First-principles data

Compound, Symmetry, Case, Theory, Remark, Pair binding energy (positive when binding is favorable) [eV]
Cu (copper), Fm-3m, "Mn_Cu + H_i defect complex, 1.93 Å pair in a 108-site cell, 4 host atoms common to both first shells, H–Cu coordination number 5", PBEsol on rescaled r2SCAN geometries, not checked against measurements, 0.050